First-principles data

| crystal | system | theory | remark | segregation energy from a substitutional site in bulk Mo (negative if bound) [eV] |
|---|---|---|---|---|
| Re at the Σ9 (114)[1-10] symmetric tilt grain boundary in bcc Mo | substituting for Mo 1.5 Å from the boundary plane, one solute atom per 0.84 nm² | DFT-r2SCAN | this method missed its lab check | -0.26 |